DFT results

formula, symmetry, case, functional, remark, result, experiment
La3Pt2Cu4, C2/m, -, r2SCAN, -, energy of formation -0.63 eV/atom, -
TaMoSe2Te2, P3m1, -, r²SCAN+rVV10, doubtful, largest spin moment on one atom 0.530 μB, -
In2BiSb, P-4m2, -, B1WC, -, calculated band gap 0.00 eV, -
ordered In0.25Ga0.75Se0.875S0.125, P3m1, "As on the Se site (site 3 of 7), substituted fraction x = 1/21", PET-OMat-S+D3(BJ) (machine-learned potential), -, substitution energy 1.30 eV, -
Hf2Ir5Pt, Pbam, "neutral Ir-site vacancy (site 3 of 3), 32-atom supercell, referenced to the pure elements", r2SCAN, -, defect formation energy 3.00 eV, -
ordered Ba0.75Sr0.25Se0.75Te0.25, Immm, -, PET-OMAD-S (machine-learned potential), -, volume 35.7 Å³/atom, -
SnPb2CdS4, P4/mmm, -, r2SCAN, -, energy of formation -0.57 eV/atom, -
Sc6Se2S3, C2/m, "P on the S site (site 2 of 2), substituted fraction x = 1/9", HSE06, -, density of states within about 0.4 eV of the Fermi level 0.387 states/eV per atom, -
VP (100), I4_1md, 14.1 Å thick, PBEsol, -, work function 4.74 eV, -
VW8, I4/mmm, "(110) surface, 19.9 Å film", r2SCAN, -, surface energy 3.49 J/m2, -
ZrTaCoSi2, I-4m2, -, r2SCAN, -, transverse speed of sound in a polycrystal 2.818 km/s; elastic Debye temperature 374.3 K, -
BeZnTe2, -, "thin film exposing the (010) face, ~8 Å thick ({11-20} of the parent hexagonal lattice)", PBEsol, -, ionization energy 5.45 eV, -
AlB2-type MoB2, -, -, PBEsol, -, calculated band gap 0.00 eV, "band gap 0 eV (hexagonal, metallic, no gap)"
Rh2AuIn, P4/mmm, "Ga on the Au site, 12.5% Ga-doped", PBEsol, -, density of states within about 0.4 eV of the Fermi level 0.793 states/eV per atom, -
Pb3SSeTe, C2/m, -, PBEsol, -, shear modulus (Hill average) 28.81 GPa; Young's modulus (Hill average) 72.72 GPa; Poisson's ratio (Hill average) 0.262; longitudinal speed of sound in a polycrystal 3.300 km/s; transverse speed of sound in a polycrystal 1.874 km/s, -
Sr2Cu, I4/mcm, -, PBEsol, -, volume 33.5 Å³/atom, -